Simulation summary

Crystal; Space group; Case; Functional; Remark; Result
rock-salt scandium mononitride; Fm3̄m, no. 225; -; GGA-PBEsol; -; near-Fermi-level density of states (DOS, window half-width ≈ 0.4 eV) 0.043 states/eV per atom
cadmium(II) oxide (CdO); Pm3̄n, no. 223; (111) slab, film thickness 3.6 Å; LDA; -; ionization potential 6.25 eV
niobium monosulfide (NbS); P3m1, no. 156; tin-on-niobium substitution (SnNb), 1 out of 18; GGA-PBEsol; -; substitution energy 3.58 eV
Hf₅Zr₂N₂ (010) surface; C2/m, no. 12; film thickness 8.8 Å; GGA-PBEsol; -; near-Fermi-level density of states (DOS, window half-width ≈ 0.2 eV) 0.867 states/eV per atom
yttrium sesquitelluride (Y₂Te₃); Fddd, no. 70; (100) slab, film thickness 8.6 Å; HISS; -; theoretical energy gap 1.78 eV
Ti₂PdAl₈; P4/mmm, no. 123; magnesium-on-titanium substitution (MgTi), 1 out of 8; r2SCAN+SOC; doubtful; substitution energy 1.65 eV
B2 CoGa; -; lithium-on-gallium substitution (LiGa), 1 out of 16; r²SCAN; -; near-Fermi-level density of states (DOS, window half-width ≈ 0.4 eV) 0.430 states/eV per atom
InSnGaTe3; Fmm2; -; HSE; -; near-Fermi-level density of states (DOS, window half-width ≈ 0.4 eV) 0.361 states/eV per atom